DFT results

single adsorbed Ir atom on Ir(111) with N coadsorbed at 0.25 ML; RPBE (remark: not checked against measurements; the added element's arrangement is assumed); hopping diffusion barrier in the easiest direction 0.943 eV
isolated Cl adatom on Ta(110); PBEsol (remark: the same calculation in r2SCAN+rVV10 missed its lab check on barriers); hopping diffusion barrier in the easiest direction 0.370 eV
Mo/Ru(0001) (single adatom, 1.5% biaxial compression); RPBE (remark: not checked against measurements); hopping diffusion barrier in the easiest direction 0.545 eV
a single Ru adatom on Co(0001) under 1.5% of biaxial compression; RPBE (remark: not checked against measurements); hopping diffusion barrier in the easiest direction 0.111 eV
a single Ru adatom on one layer of pseudomorphic Pd on Cu(100); r²SCAN+rVV10 (remark: not checked against measurements; the adatom is metastable, as it's lower once it enters or rearranges the surface; the adatom is partly embedded, or the surface buckles under it; probably depends on the cell's size; the added element's arrangement is assumed); hopping diffusion barrier in the easiest direction 0.536 eV; barrier for exchange with a surface atom 0.742 eV
isolated C adatom on W(100); r²SCAN+rVV10 (remark: this method missed its lab check on barriers; the slab's magnetism may be an artefact); hopping diffusion barrier in the easiest direction 1.864 eV; hopping diffusion barrier in the second easiest direction 1.947 eV
single Nb adatom on 1 ML pseudomorphic Nb/Mo(110); PBEsol (remark: not checked against measurements; the added element's arrangement is assumed); hopping diffusion barrier in the easiest direction 0.243 eV
single Cu adatom on TiN(111), with a full layer of O in the places of the next N, and H on one O in three; rev-vdW-DF2 (remark: the same calculation in r2SCAN+rVV10 missed its lab check on barriers; the adatom is only metastable, as it can react with the surface; an idealized termination); hopping diffusion barrier in the easiest direction 0.109 eV
a single Ni adatom on Si(111), with one H on each top Si atom; rev-vdW-DF2 (remark: the same calculation in r2SCAN+rVV10 missed its lab check on barriers; the adatom is metastable, as it's lower once it enters or rearranges the surface; it lies within the top layers, so is no ordinary adatom); hopping diffusion barrier in the easiest direction 0.108 eV
isolated Au adatom on Ni(111); r²SCAN+rVV10 (remark: this method missed its lab check on barriers); hopping diffusion barrier in the easiest direction 0.099 eV